BOBr (Pnma)
functional: rev-vdW-DF2
mean atomic volume: 20.0 Å³/atom

Zr2MoSi2 (P4/mbm)
functional: DFT (r2SCAN)
net magnetization: 0.00 μ_B/atom

tetragonal ordered HgTe$_{0.2}$S$_{0.8}$ (No. 82)
functional: r2SCAN+rVV10
bulk modulus: 56 GPa

tetragonal Cu$_{3}$NdBa$_{2}$O$_{6}$ (No. 123)
functional: DFT (r2SCAN)
shear modulus of elasticity: 46 GPa
Young's modulus: 121 GPa

triclinic PtGe$_{5}$As$_{2}$ (11$\bar{2}$) surface (No. 2), slab: large
functional: learned potential, on a structure that it relaxed and DFT didn't
ML-potential ΔE$_{ads}$(CO) on the ML-relaxed, not DFT-relaxed, structure: -0.66 eV

tetragonal Co$_{2}$FeMn (No. 129)
functional: r2SCAN, from the Fermi surface
mean plasma frequency: 3.70 eV

hexagonal MoVTiN$_{3}$ (11$\bar{2}$1) surface (No. 190)
functional: DFT (r2SCAN)
specific surface energy: 3.00 J/m2

cubic Al$_{3}$Y$_{2}$La$_{3}$O$_{12}$ (No. 230)
functional: DFT-PBEsol
mean atomic volume: 13.5 Å³/atom

Na3C2As (R-3m)
functional: DFT (r2SCAN)
bulk modulus: 43 GPa

monoclinic K$_{2}$CsB$_{6}$O$_{10}$Br (100) surface (No. 8)
functional: DFT (r2SCAN)
remark: perhaps lowered by a distortion
specific surface energy: 0.79 J/m2

cubic Ru$_{7}$Hf$_{4}$As$_{6}$ (No. 229)
functional: DFT (r2SCAN)
net magnetization: 0.00 μ_B/atom

triclinic PbRb$_{4}$O$_{4}$ (No. 2)
functional: DFT (r2SCAN)
calculated direct band gap: 2.18 eV